With r2SCAN+rVV10, we obtain for fluorite-type CuAl2 [Fm-3m] a magnetization M of 0.00 Bohr magnetons per atom. With r2SCAN, we obtain for ScTi2VB8 [Fmmm] a magnetization M of 0.00 Bohr magnetons per atom. Calculations on Pb4HfSn3O12 [R3] with r2SCAN+rVV10 yield a magnetization M of 0.00 Bohr magnetons per atom. Calculations on Ge₃W₄S₁₁ [P3̄] with r2SCAN+rVV10 yield a magnetization M of 0.00 Bohr magnetons per atom. Calculations on tantalum sulfide (TaS) [P6̄m2] with vdW-DF3-opt2 yield a magnetization M of 0.00 Bohr magnetons per atom. Calculations on intermetallic Pt₂AgZn [P4/mmm] with r2SCAN yield a magnetization M of 0.00 Bohr magnetons per atom. With r2SCAN+rVV10, we obtain for intermetallic CsAu₂ [Pmma] a magnetization M of 0.00 Bohr magnetons per atom. Calculations on intermetallic Li₆CaPb₂Bi [Immm] with r2SCAN yield a magnetization M of 0.00 Bohr magnetons per atom. Calculations on BeGaAsTe [P3m1] with r2SCAN+rVV10 yield a magnetization M of 0.00 Bohr magnetons per atom. Calculations on yttrium indium telluride (Y₃InTe₆) [Cmc2₁] with r2SCAN yield a magnetization M of 0.00 Bohr magnetons per atom. With r2SCAN, we obtain for MgZn₂Se₂S [P3m1] a magnetization M of 0.00 Bohr magnetons per atom. With r2SCAN, we obtain for Sc6SiS5 [C2/m] a magnetization M of 0.00 Bohr magnetons per atom. With PBEsol, we obtain for Ba3Pd2S [Cmmm] a magnetization M of 0.00 Bohr magnetons per atom. With r2SCAN, we obtain for copper magnesium sulfide (Cu₂MgS₃) [Cc] a magnetization M of 0.00 Bohr magnetons per atom. Calculations on β-Hf with r2SCAN yield a magnetization M of 0.00 Bohr magnetons per atom. Calculations on Ti₅VC₃N₃ [C2/m] with r2SCAN (remark: the magnetic order is undecided) yield a magnetization M of 0.00 Bohr magnetons per atom. With HSE06, we obtain for K8Bi3Ta5O24 [R3] a magnetization M of 0.00 Bohr magnetons per atom. Calculations on BAs₃O₆ [P2₁] with r2SCAN yield a magnetization M of 0.00 Bohr magnetons per atom. Calculations on Ge2Se3 [R-3m] with r2SCAN+rVV10 yield a magnetization M of 0.00 Bohr magnetons per atom. Calculations on radium indium sulfide (RaIn₄S₇) [Pc] with r2SCAN yield a magnetization M of 0.00 Bohr magnetons per atom. With r2SCAN, we obtain for K₃Sb₇O₉S₃ [P6₃] a magnetization M of 0.00 Bohr magnetons per atom. Calculations on calcium lanthanum vanadium oxide (Ca₃LaV₄O₁₂) [Im3̄] with r2SCAN yield a magnetization M of 0.00 Bohr magnetons per atom. With HSEsol, we obtain for CdAlSiAs₃ [P2₁] a magnetization M of 0.00 Bohr magnetons per atom. With PBEsol, we obtain for ZnGa2Al3 [P-3m1] a magnetization M of 0.00 Bohr magnetons per atom.